Simulation summary

When AgMn5Br12 (C2/m) is calculated with r²SCAN+U+rVV10, the electron effective mass along a is 2.8 m_0, the electron effective mass along the b axis is 5.4 m_0 and the m<sub>e</sub>* (⊥ ab) is 48 m_0.

We ran DFT-r2SCAN on AgZnF<sub>4</sub> (P2<sub>1</sub>/c, no. 14) and found that its electron effective mass along the b axis is 4.3 m_0.

When ScPaV2O8 (I-4) is calculated with DFT-r2SCAN, the m<sub>e</sub>* in the ab plane is 8.2 m_0 and the c-axis electron effective mass is 10 m_0.

When NaCuPuTe<sub>3</sub> (Cmcm, no. 63) is calculated with r²SCAN+rVV10, the c-axis electron effective mass is 14 m_0.